First-principles data

Calculations on the complex of RuHF₄ with SiF(CH₃)₃ formed when RuF₅ and SiH(CH₃)₃ exchange ligands in the gas phase (quartet) with ωB97X-D3(BJ) yield a Si–F distance (bond formed in the reaction) of 1.67 angstrom and a Mayer bond order for the silicon–fluorine bond established in the course of the reaction of 0.87.
With ωB97X-D3(BJ), we obtain for the ligand redistribution SiF₃CH₂CH₃(g) + Zn(C₂H₅)₂(g) → SiF₂(CH₂CH₃)₂(g) + Zn(C₂H₅)F(g) a bond length r(Si–F) (reactant 1, reacting bond) of 1.59 angstrom, a Mayer bond order of the reacting Si-F bond in the first reactant of 1.15, a q_Hirshfeld(Si) in the first reactant of 0.58 e, a bond distance d(Zn–C) (reactant 2, reacting bond) of 1.96 angstrom, a Mayer bond order (MBO) of the reactive Zn–C bond in the second reactant of 0.97 and a q_Hirshfeld(Zn) in reactant 2 of 0.48 e.